Calculated properties

Q: What does r²SCAN give for Nb$_2$GaN(10$\bar{1}$0) surface in P6$_3$/mmc (10.8 Å thick film)?
A: The density of states N(E) averaged over approximately E$_F$ ± 0.2 eV is 0.497 states/eV per atom.

Task: estimate the PBEsol result for the (110) surface of ZrTi2C3 in I4/mmm (8.9 Å film).
Answer: density of states N(E) averaged over approximately E$_F$ ± 0.2 eV 0.188 states/eV per atom

Task: estimate the r²SCAN result for ZrNb$_2$MoN$_4$ in P3m1.
Answer: density of states N(E) averaged over approximately E$_F$ ± 0.2 eV 0.393 states/eV per atom

Q: What does r²SCAN give for Co$_4$PtNi(11$\bar{2}$0) surface in P6/mmm (8.0 Å thick film)?
A: The density of states N(E) averaged over approximately E$_F$ ± 0.2 eV is 0.715 states/eV per atom, the spin polarisation in the vicinity of the Fermi level is -66.61 % and the largest atomic spin magnetic moment is 2.125 μB.

Q: What does r2SCAN+SOC give for an isolated sheet of Lu$_2$CAt$_2$ in P$\bar{3}$m1 (3-layer slab)?
A: The density of states N(E) averaged over approximately E$_F$ ± 0.2 eV is 0.140 states/eV per atom.

Q: What does HSE06 give for BaIr$_2$Sn$_2$(0 1 0) surface in Fddd (5.8 Å thick film)?
A: The density of states N(E) averaged over approximately E$_F$ ± 0.2 eV is 0.459 states/eV per atom.

Task: estimate the r²SCAN result for the (10-10) surface of Mn2Ge in P63/mmc (3.6 Å film).
Answer: density of states N(E) averaged over approximately E$_F$ ± 0.2 eV 0.692 states/eV per atom, spin polarisation in the vicinity of the Fermi level -35.71 % and largest atomic spin magnetic moment 3.836 μB

Task: estimate the AM05 result for V$_3$W$_2$Mo$_3$ in Immm.
Answer: density of states N(E) averaged over approximately E$_F$ ± 0.2 eV 0.547 states/eV per atom

Q: What does r²SCAN give for the (11-20) surface of LaIrCoO6 in P312 (10.1 Å film) (remark: doubtful: the run may have ended in a false, metastable or unconverged electronic or spin state)?
A: The density of states N(E) averaged over approximately E$_F$ ± 0.2 eV is 0.287 states/eV per atom and the spin polarisation in the vicinity of the Fermi level is -4.67 %.

Task: estimate the LDA result for a (001)-cut slab of NiCu (~12 Å thick).
Answer: density of states N(E) averaged over approximately E$_F$ ± 0.2 eV 1.455 states/eV per atom, spin polarisation in the vicinity of the Fermi level -48.10 % and largest atomic spin magnetic moment 0.366 μB

Task: estimate the BEEF-vdW result for the (100) surface of CaZnPtGe2 in I-4m2 (8.3 Å film).
Answer: density of states N(E) averaged over approximately E$_F$ ± 0.2 eV 0.432 states/eV per atom

Task: estimate the PBEsol result for the (11-20) surface of VFeSb in P63/mmc (8.7 Å film) (remark: doubtful).
Answer: density of states N(E) averaged over approximately E$_F$ ± 0.2 eV 1.035 states/eV per atom, spin polarisation in the vicinity of the Fermi level 14.51 % and largest atomic spin magnetic moment 2.050 μB

Q: What does r2SCAN+SOC give for Ta$_2$WAl(1 1 0) surface in P4/mmm (7.0 Å thick film)?
A: The density of states N(E) averaged over approximately E$_F$ ± 0.2 eV is 0.717 states/eV per atom.

Task: estimate the TASK result for the (110) surface of NbPt2 in I4/mmm (4.8 Å film).
Answer: density of states N(E) averaged over approximately E$_F$ ± 0.2 eV 0.662 states/eV per atom

Task: estimate the v2-sregTM result for WMo$_2$Ge$_6$ in Fmmm.
Answer: density of states N(E) averaged over approximately E$_F$ ± 0.2 eV 0.192 states/eV per atom

Q: What does LDA give for CdHg$_2$Te$_3$(1 1 0) surface in F222 (9.0 Å thick film)?
A: The density of states N(E) averaged over approximately E$_F$ ± 0.2 eV is 0.210 states/eV per atom.